* cesium cadmium lead fluoride Cs2CdPbF6 (space group Fm-3m, No. 225), 1/1 SL: DFT-PBEsol formation energy -2.49 eV/atom
* PdBrCl (space group R-3m), 2 + 2 superlattice: rev-vdW-DF2 volume 22.4 Å³/atom
* CdHgZn2S4 (space group P3m1), 1 + 1 superlattice: PBE+D3(BJ) volume 22.4 Å³/atom
* In6N2P2SbAs (space group P3m1, No. 156), 1/1 SL: PET-OMat-S (machine-learned potential) formation energy 0.08 eV/atom
* Pt2NiPdGe4 (space group Pm), 1 + 1 superlattice: DFT-PBE formation energy -0.41 eV/atom
* Fe-Pd-Ni compound FePdNi2 (space group P4/mmm, No. 123): DFT-PBEsol density of states within about 0.4 eV of the Fermi level 0.903 states/eV per atom, spin polarisation near the Fermi level -60.67 %, largest spin moment on one atom 2.959 μB
* Fe-Co-Pd-Ni compound FeCoPdNi (space group Pmmm, No. 47): DFT (LDA) density of states within about 0.4 eV of the Fermi level 0.895 states/eV per atom, spin polarisation near the Fermi level -47.54 %, largest spin moment on one atom 2.759 μB
* WSeTe, two-dimensional crystal, bilayer, 180° twist, Te on top of Se: vdW-DF-C09 (remark: doubtful) ionization energy 5.51 eV
* TiSe2, sheet, two layers, turned 180°, Se over Ti: DFT-PBE calculated band gap 0.26 eV
* Mn-Fe-Co compound MnFeCo2 (space group Immm, No. 71): DFT-PBE density of states within about 0.4 eV of the Fermi level 1.099 states/eV per atom, spin polarisation near the Fermi level -10.37 %, largest spin moment on one atom 2.722 μB
* CuPt-type In0.5Ga0.5P: MACE-MPA-0 (machine-learned potential) volume 23.9 Å³/atom
* indium telluride InTe, two-dimensional crystal, double layer, 180° relative rotation, Te facing a hollow of the other layer: hybrid DFT (HSE06) calculated smallest direct gap 1.616 eV